First-principles data

According to r2SCANh, In2Te2S3 (C2/m) has a calculated band gap of 1.14 eV.
According to mBEEF, Ag8Ge (I4/mmm) has a density of states within about 0.2 eV of the Fermi level of 0.228 states/eV per atom.
According to HSE06, Ru3Co4Sn2 (P-3m1) (on the lattice of Fe3Co4Sn2) has a calculated band gap of 0.00 eV.
At the r2SCAN level, IrSbTe (Pmn21) (on the lattice of IrAsTe) shows a bulk modulus of 219 GPa.
At the LDA level, BaFeO2H (P4/mmm, No. 123) shows a net moment of 0.55 μB/atom.
According to PBEsol, Na2PtS2 (Immm, No. 71) (-0.8% [010] uniaxial strain) has a volume of 19.6 Å³/atom.
According to TASK, Ge2S3H2 (R-3, No. 148) (at 4.5 gigapascals) has a calculated band gap of 2.90 eV.
At the PBEsol level, Heusler TiNi2Al (under biaxial strain of +1.6% in the (001) plane) shows a volume of 12.5 Å³/atom.
According to SevenNet-0+D3(BJ) (machine-learned potential), CO2 (Pbcn) (at 2 GPa) has a lowest optical phonon at the zone centre (negative if imaginary) of -58.19 cm⁻¹.
At the PBEsol level, SnZrO3 (P4mm, No. 99) (-1% [110] uniaxial strain) shows a volume of 14.1 Å³/atom.
At the TM level, Mn4CoIr7Al4 (P-43m, No. 215) (remark: doubtful: it includes the strain energy of another functional's geometry) shows an energy of formation of -0.57 eV/atom.
At the PET-OMat-S (machine-learned potential) level, Ni5CuAl4 (P4/mmm, No. 123) (remark: without LO-TO splitting) shows a top optical phonon of 353 cm-1.